BEEF-vdW against the same mixture relaxed again predicts that Ga₂Al₄Sb₃As₃ (I4̄2d, no. 122) (compare: mixture) has an E(compound) − E(competing-phase mixture) in BEEF-vdW of 45 meV per atom.
BEEF-vdW against the same mixture relaxed again predicts that Ca₅Sm₂Rh (R3̄m, no. 166) (compare: mixture) has an E(compound) − E(competing-phase mixture) in BEEF-vdW of 48 meV per atom.